DFT results

| Crystal | Case | Theory | Remark | ²H quadrupole coupling C_Q (eQV_zz/h) [MHz] | EFG asymmetry parameter η |
|---|---|---|---|---|---|
| InGaZnO₄ in the amorphous state | H atom (neighbours In at 1.85 Å (which has 4 O), In at 1.90 Å (4 O); nearest O at 2.59 and 2.60 Å) at interstitial H (charge -1; as H on metal; nearest metals In at 1.8 Å, In at 1.9 Å, Ga at 3.1 Å, Ga at 3.2 Å and Zn at 3.4 Å) | HSE06 on r²SCAN geometries | such values missed their lab check, which had only other elements; a learned potential made the glass; usually not the lowest form at this charge; includes a lasting rearrangement of the glass | 0.064 | 0.33 |